Calculated properties

| Formula | Space group | Case | Theory | Result |
|---|---|---|---|---|
| ScAgS2 | P-421m | on the lattice of ScAgSe2 | r2SCAN meta-GGA | nearest-neighbor distance averaged over all atoms 2.619 Å; average of the 5 shortest interatomic distances from the S site 2.698 Å |
| InCdF3 | No. 221 | lattice parameters set to InZnF3 values | HSE06 hybrid DFT | nearest-neighbor distance averaged over all atoms 2.251 Å; average of the 6 shortest interatomic distances from the Cd site 2.079 Å |
| MoPtAl2 | No. 123 | lattice parameters set to MoCuAl2 values | r2SCAN meta-GGA | nearest-neighbor distance averaged over all atoms 2.655 Å; average of the 12 shortest interatomic distances from the Pt site 2.712 Å |
| AgZnScSe3 | No. 8 | lattice parameters set to AgZnGaSe3 values | HSE06 hybrid DFT | nearest-neighbor distance averaged over all atoms 2.453 Å; average of the 4 shortest interatomic distances from the Sc site 2.529 Å |
| CsRbCd2Bi2 | No. 99 | lattice parameters set to CsRbMg2Bi2 values | r2SCAN meta-GGA | nearest-neighbor distance averaged over all atoms 3.291 Å; average of the 4 shortest interatomic distances from the Cd site 3.055 Å |
| ThCr2Si2-type SrCo2Si2 | - | biaxially strained by +1% in the (001) plane, cell otherwise fixed | r2SCAN meta-GGA | nearest-neighbor distance averaged over all atoms 2.447 Å; minimum first-shell distance around Sr 3.227 Å; distance from Sr to its farthest first-shell neighbor 3.355 Å |
| LiTiPdAl | No. 216 | lattice parameters set to LiZrPdAl values | r2SCAN meta-GGA | nearest-neighbor distance averaged over all atoms 2.744 Å; average of the 8 shortest interatomic distances from the Ti site 2.744 Å |
| BaRu2C2 | I4/mmm | on the lattice of BaFe2C2 | r2SCAN meta-GGA | nearest-neighbor distance averaged over all atoms 2.239 Å; average of the 4 shortest interatomic distances from the Ru site 2.038 Å |